When CuIrLa (Imma, orthorhombic) is calculated with Eliashberg theory (on r2SCAN's linear response, with PBEsol's spin-orbit correction), the linear specific heat coefficient γ$_{el}$ (r2SCAN, incl. any SOC correction) is 4.52 mJ/(mol K²), the anisotropic Eliashberg Tc with the r2SCAN functional (incl. SOC correction, if any) is 0.4 K, the electron-phonon coupling constant is 0.44, the isotropic Eliashberg T$_c$ is 0.3 K, the London magnetic penetration depth of the defect-free crystal (r2SCAN plus any SOC correction) is 86 nm and the coherence length ξ of the defect-free superconductor from r2SCAN, with any correction for spin-orbit interaction is 992 nm.